Calculated properties

amorphous InGaZnO4 of low density (4.75 g/cm³), Zn atom (bonded to 4 O at 1.92 to 2.05 Å), defect-free, quenched sample 2 | LAK on r2SCAN geometries (remark: such values missed their lab check; a learned potential made the glass) | C_Q(⁶⁷Zn) 19.2 MHz